Q: What does TPSS give for rhombohedral In5 Sn1 [R32, no. 155]?
A: The near-Fermi-level density of states (DOS, window half-width ≈ 0.2 eV) is 0.471 states/eV per atom.

Task: estimate the DFT (PBEsol) result for rhombohedral Fe1 Ni3 [R3̄m, no. 166] (at a pressure of 6 GPa).
Answer: lattice constant a 2.436 Å, c lattice constant 23.99 Å, ρ_calc 9.376 g/cc, average nearest-neighbor distance 2.436 Å, shortest bond length from Fe to its first coordination sphere 2.436 Å and maximum first-shell Fe–neighbour separation r_max 2.443 Å